At the HSE06 level, CaSe2 (Pna21) shows a formation energy of -1.38 eV/atom.

At the r²SCAN level, SrPd2AsP3 (Imm2) (+1.6% biaxial strain in the (010) plane) shows a volume of 20.7 Å³/atom.